First-principles data

Calculations on ZrWAg in #129 with rev-vdW-DF2 yield a N(E) within ~0.2 eV of EF of 0.642 states/eV per atom.
With PBEsol, we obtain for YAgP in #187 a N(E) within ~0.2 eV of EF of 0.530 states/eV per atom, an average electron speed at the Fermi level of 4.417 10⁵ m/s, a GH of 46.54 GPa, a Young's modulus E in the Hill approximation of 121.4 GPa, a C11 of 186.3 GPa and a C12 of 120.8 GPa.